Simulation summary

formula, system, method, remark, result
parallel-stacked bilayer WGe2N4 (AbBcBbA BcCaCcB), "sites lettered from the bottom, anions in capitals", r2SCAN+rVV10, not checked against measurements, electrostatic potential step (vacuum above minus below) 120.5 mV; mean electrostatic potential at the upper layer's atoms minus the lower's 118.6 mV; electron transfer from the lower layer to the upper -2.18 ×10¹² cm⁻²
bilayer of GaSe-type In2SSe (S-In-In-Se from the bottom) midway between AbbA BaaB and AbbA CbbC stacking, "sites lettered from the bottom, anions in capitals", HSE06-D3(BJ) on r2SCAN+rVV10 geometries, not checked against measurements, electrostatic potential step (vacuum above minus below) 355.3 mV
bilayer of α-In2Se3-type Ga2Te3 (fourfold side down) midway between AbBcA BcCaB and AbBcA CaAbC stacking, "sites lettered from the bottom, anions in capitals", rev-vdW-DF2, "not checked against measurements; rough, as the gap is nearly or fully closed; a layer's own planes slip at some shifts, so it may keep its form only by symmetry", electrostatic potential step (vacuum above minus below) -819.6 mV
"PtSSe (Se-Pt-S upward) on PtSe2, AbC AcB stacked heterobilayer", "sites lettered from the bottom, anions in capitals, strained to a common lattice", HSE06-D3(BJ) on r2SCAN+rVV10 geometries, not checked against measurements, electrostatic potential step (vacuum above minus below) -666.4 mV
parallel-stacked CdCl2 (top)/ZrSe2 (bottom) bilayer in the AbC AbC configuration, "sites lettered from the bottom, anions in capitals, strained to a common lattice", optB86b-vdW, not checked against measurements, electrostatic potential step (vacuum above minus below) 66.0 mV; interlayer shear mode of rigid layers 16.4 cm-1; interlayer breathing mode of rigid layers 31.4 cm-1
parallel-stacked CdCl2 (top)/HfSe2 (bottom) bilayer in the AbC AbC configuration, "sites lettered from the bottom, anions in capitals, strained to a common lattice", HSE06-D3(BJ) on r2SCAN+rVV10 geometries, not checked against measurements, electrostatic potential step (vacuum above minus below) 53.3 mV
a bilayer of ZrSSe (S-Zr-Se from the bottom) in AbC BaC stacking, "sites lettered from the bottom, anions in capitals", optB86b-vdW, not checked against measurements, electrostatic potential step (vacuum above minus below) -105.6 mV; interlayer shear mode of rigid layers 14.9 cm-1; interlayer breathing mode of rigid layers 35.2 cm-1
a bilayer of GaSe-type Ga2SSe (S-Ga-Ga-Se from the bottom) on SnS2 in AbC CbbC stacking, "sites lettered from the bottom, anions in capitals, strained to a common lattice", rev-vdW-DF2, not checked against measurements, electrostatic potential step (vacuum above minus below) 300.9 mV
a bilayer of H-MoSeTe (Se-Mo-Te from the bottom) in AbA BcB stacking, "sites lettered from the bottom, anions in capitals", optB86b-vdW, not checked against measurements, electrostatic potential step (vacuum above minus below) 1219.9 mV; interlayer shear mode of rigid layers 17.6 cm-1; interlayer breathing mode of rigid layers 27.1 cm-1
bilayer of GaSe-type GaInSe2 (Se-Ga-In-Se from the bottom) in AbbA BccB stacking, "sites lettered from the bottom, anions in capitals", HSE06-D3(BJ) on r2SCAN+rVV10 geometries, not checked against measurements, electrostatic potential step (vacuum above minus below) -507.3 mV
antiparallel bilayer of GaSe-type AlSe on PtSe2 in AbC CbbC stacking, "sites lettered from the bottom, anions in capitals, strained to a common lattice", rev-vdW-DF2, not checked against measurements, electrostatic potential step (vacuum above minus below) 116.7 mV
"SnSSe over SnSe2 (Se, Sn and S planes from the bottom up) at the AbC AbC/AbC BcA midpoint stacking", "sites lettered from the bottom, anions in capitals, strained to a common lattice", rev-vdW-DF2, not checked against measurements, electrostatic potential step (vacuum above minus below) -329.2 mV
a bilayer of WSSe (S-W-Se from the bottom) on WSSe (Se-W-S from the bottom) in AbA BcB stacking, "under a vertical pressure of 8 GPa, sites lettered from the bottom, anions in capitals", rev-vdW-DF2, not checked against measurements, electrostatic potential step (vacuum above minus below) -162.8 mV; interlayer shear mode of rigid layers 31.0 cm-1; interlayer breathing mode of rigid layers 55.6 cm-1; splitting of the top two valence bands at K 183 meV; mean electrostatic potential at the upper layer's atoms minus the lower's -162.2 mV
a parallel bilayer of MgBr2 on SnSe2 in AbC CaB stacking, "sites lettered from the bottom, anions in capitals, strained to a common lattice", optB86b-vdW, not checked against measurements, electrostatic potential step (vacuum above minus below) 71.5 mV
bilayer of MoSiGeN4 (N-Si-N-Mo-N-Ge-N from the bottom) in AbBcBbA CaAbAaC stacking, "sites lettered from the bottom, anions in capitals", HSE06-D3(BJ) on r2SCAN+rVV10 geometries, not checked against measurements, electrostatic potential step (vacuum above minus below) -1205.5 mV
bilayer of GaSe-type Ga2SSe (Se-Ga-Ga-S from the bottom) on GaS in AbbA CbbC stacking, "sites lettered from the bottom, anions in capitals, strained to a common lattice", HSE06-D3(BJ) on r2SCAN+rVV10 geometries, not checked against measurements, electrostatic potential step (vacuum above minus below) -212.6 mV